First-principles data

With r2SCAN+rVV10, we obtain for the (001) facet of Os1 Te2 Th3 in C2/m, No. 12 a surface energy per unit area of 1.01 J/m².
Calculations on the (110) facet of In1 Na1 O6 Si2 in C2/c, No. 15 with DFT (r2SCAN) yield a surface energy per unit area of 0.99 J/m².
Calculations on the (001) facet of In2 Pd8 S1 in P4/mmm, No. 123 with DFT (r2SCAN) yield a surface energy per unit area of 0.94 J/m².
With r2SCAN+rVV10, we obtain for the (001) facet of Hg1 Mg4 Se5 in I$\bar{4}$m2, No. 119 (remark: may be polar) a surface energy per unit area of 1.47 J/m².
With DFT (r2SCAN), we obtain for the (221) facet of B2 V3 in P4/mbm, No. 127 a surface energy per unit area of 3.87 J/m².
Calculations on the (210) facet of ordered inverse spinel magnesium orthostannate in P4$_1$22, No. 91 with DFT (r2SCAN) yield a surface energy per unit area of 1.57 J/m².
Calculations on the (104) facet of Cu2 Ge2 Y1 in I4/mmm, No. 139 with DFT (r2SCAN) yield a surface energy per unit area of 1.17 J/m².
With DFT (r2SCAN), we obtain for the (211) surface of B2 NiGa in Pm-3m (no spin) a surface energy per unit area of 1.38 J/m².
Calculations on the (010) facet of Mg7 O48 Sb1 Ta16 in Fmmm, No. 69 with DFT (r2SCAN) yield a surface energy per unit area of 1.15 J/m².
With DFT (r2SCAN), we obtain for the (211) facet of Be3 Ru1 in I4/mmm, No. 139 a surface energy per unit area of 2.59 J/m².
Calculations on the (110) facet of Bi1 Hf1 Ni1 in F$\bar{4}$3m, No. 216 (spin-unpolarized) with r2SCAN+rVV10 yield a surface energy per unit area of 1.06 J/m².
Calculations on the (001) facet of Lu1 Nb1 Si1 in P4/nmm, No. 129 with DFT (r2SCAN) yield a surface energy per unit area of 1.15 J/m².
With DFT (r2SCAN), we obtain for the (10$\bar{1}$7) facet of Ba7 O16 Pr1 Sr8 in R$\bar{3}$m, No. 166 a surface energy per unit area of 0.61 J/m².
Calculations on the (111) facet of Ag7 Cr8 Hf8 Pb1 S32 in Fmm2, No. 42 with DFT (r2SCAN) yield a surface energy per unit area of 0.64 J/m².
Calculations on the (121) facet of Al1 Ca1 Mg1 in Imma, No. 74 with DFT (r2SCAN) yield a surface energy per unit area of 0.80 J/m².
Calculations on the (112) facet of Al5 Fe1 in I4/mcm, No. 140 with DFT (r2SCAN) yield a surface energy per unit area of 1.44 J/m².
Calculations on the (10$\bar{1}$2) facet of La1 Mn1 O6 Sb1 in P312, No. 149 with r2SCAN+U yield a surface energy per unit area of 1.31 J/m².
With DFT (r2SCAN), we obtain for the (10-1) surface of Li2Ti3O7 in P21/m a surface energy per unit area of 0.81 J/m².
With DFT (r2SCAN), we obtain for the (031) facet of Pt5 Ta1 Ti2 in Ibam, No. 72 a surface energy per unit area of 2.13 J/m².
With DFT (r2SCAN), we obtain for the (110) facet of Hf1 N2 Ta1 in P4/mmm, No. 123 a surface energy per unit area of 1.38 J/m².
Calculations on the (11-1) surface of Sr2ScIrO6 in C2/m with DFT (r2SCAN) yield a surface energy per unit area of 1.34 J/m².
Calculations on the (021) facet of Ge1 N4 Sr4 in C2/c, No. 15 with DFT (r2SCAN) yield a surface energy per unit area of 0.74 J/m².
Calculations on the (001) facet of Al4 Ir3 Mn1 in Pmmm, No. 47 with DFT (r2SCAN) yield a surface energy per unit area of 1.67 J/m².
With DFT (r2SCAN), we obtain for the (001) surface of Rh5HgGa4 in P4/mmm a surface energy per unit area of 1.24 J/m².
Calculations on the (210) facet of cubic perovskite strontium metasilicate with DFT (r2SCAN) yield a surface energy per unit area of 0.59 J/m².
Calculations on the (102) surface of Sm4Cu5P7 in I-42m with DFT (r2SCAN) yield a surface energy per unit area of 0.88 J/m².
Calculations on the (100) surface of Hf3Ge2 in P4/mbm with DFT (r2SCAN) yield a surface energy per unit area of 2.01 J/m².
With r2SCAN+rVV10, we obtain for the (01$\bar{1}$3) facet of BiTeI (bismuth tellurium iodide) in P3m1, No. 156 (remark: may be polar) a surface energy per unit area of 0.32 J/m².
Calculations on the (411) facet of Au3 La3 Sb4 in I$\bar{4}$3d, No. 220 with DFT (r2SCAN) yield a surface energy per unit area of 0.94 J/m².
With r2SCAN+U+rVV10, we obtain for the (-112) surface of BiNiO3 in P-1 a surface energy per unit area of 1.16 J/m².
Calculations on the (105) facet of C11b Hf$_2$Cu with DFT (r2SCAN) yield a surface energy per unit area of 2.08 J/m².
Calculations on the (501) facet of Cu3 Ga3 Se2 Te4 in C2, No. 5 with DFT (r2SCAN) yield a surface energy per unit area of 0.39 J/m².